According to r2SCAN meta-GGA, an O atom (bonded to 1 In, 2 Ga and 1 Zn; 3.73 Å from the defect) at interstitial H (charge -1; as a hydroxyl; nearest metals Zn at 2.4 Å, Zn at 2.5 Å, Zn at 2.6 Å, In at 3.3 Å and Ga at 3.4 Å) in low-density a-InGaZnO$_4$ model with ρ = 5.53 g·cm⁻³ (remark: not checked against measurements; a learned potential made the glass; it may ionize in a larger cell; metals trap two of the electrons, and in HSE06 such forms are almost never as stable as charge +1; includes a lasting rearrangement of the glass; without the cell's charged background, about 0.2 eV higher per unit of positive charge; with the core hole its sign may differ) has an initial-state O 1s binding energy relative to the average for oxygen in the defect-free film of 0.42 eV and an initial-state oxygen 1s core-electron binding energy minus that of the same atom without the defect of 0.03 eV.